r2SCAN+rVV10 run on CaSi₂B₂O₈ (space group P1̄) finished: density = 3.80 g/cm^3, formation energy with respect to competing phases = 136 meV/atom, cohesive energy per atom = 6.50 eV per atom [expt.: CaSi2B2O8 (danburite, Pnma): density 3 g/cm³ (298 K)]
DFT-r2SCAN run on KLiZnP2O7 (space group P21/c) finished: density = 2.96 g/cm^3, formation energy with respect to competing phases = -8 meV/atom, cohesive energy per atom = 4.94 eV per atom
DFT-r2SCAN run on TiCr₂Se₄ (space group C2/m) finished: density = 5.46 g/cm^3, formation energy with respect to competing phases = -3 meV/atom, cohesive energy per atom = 4.12 eV per atom, DOS at the Fermi level = 0.11 per eV per atom
r2SCAN+rVV10 run on Bi₂K₃I₆Br₃ (space group P2₁/c) finished: density = 4.58 g/cm^3, formation energy with respect to competing phases = 9 meV/atom, cohesive energy per atom = 2.62 eV per atom
r2SCAN+U run on Mo2(PO4)(P2O7) (space group C2) finished: density = 3.54 g/cm^3, formation energy with respect to competing phases = 21 meV/atom
r2SCAN+rVV10 run on BaGa2GeSe6 (space group P1) finished: density = 5.14 g/cm^3, formation energy with respect to competing phases = -7 meV/atom, cohesive energy per atom = 3.83 eV per atom [expt.: BaGa2GeSe6 (trigonal, R3): density 5.201 g/cm³ (calculated from lattice parameters, X-ray)]
DFT-r2SCAN run on BaCu₂SnS₄ (copper barium tin sulfide) (space group P3₁21) finished: density = 4.58 g/cm^3, formation energy with respect to competing phases = -14 meV/atom, cohesive energy per atom = 4.07 eV per atom [expt.: BaCu2SnS4 (trigonal, P31): density 4.616 g/cm³ (X-ray density from lattice parameters)]
r2SCAN+U run on Co₂As₂O₅ (space group Pccn) finished: density = 5.35 g/cm^3, formation energy with respect to competing phases = 168 meV/atom